Ti8CN4 (space group P-4m2, no. 115), dilute limit of Ru doping
functional: r2SCAN
heat of solution of Ru: 1.25 eV
heat of solution of Ru at saturation: 2.56 eV
change of volume by one atom of Ru: -2.7 Å³